Calculated properties

tetragonal CaSe2Sn (P4/mmm, no. 123)
functional: PET-MAD-S 1.6 (machine-learned potential)
heat of formation: -1.36 eV/atom

tetragonal GaRhSr (P4/nmm, no. 129)
functional: PBEsol
heat of formation: -0.62 eV/atom

trigonal Au9Nb2V (P-3m1, no. 164)
functional: rVV10
remark: doubtful: it includes the strain energy of another functional's geometry
heat of formation: 0.21 eV/atom

tetragonal AlKS2 (I-42d, no. 122)
functional: r2SCAN
heat of formation: -1.50 eV/atom

monoclinic Ca2HfO6Sn (C2/m, no. 12)
functional: LDA
heat of formation: -3.25 eV/atom

tetragonal CdIn2N4Sn (I-42m, no. 121)
functional: PBEsol
heat of formation: 0.08 eV/atom

CuAl3As2Se2 (P-4m2)
functional: mBEEF
remark: doubtful: it includes the strain energy of another functional's geometry
heat of formation: -0.68 eV/atom

Ga7P2As2Sb3 (R3m)
functional: r2SCAN
heat of formation: -0.32 eV/atom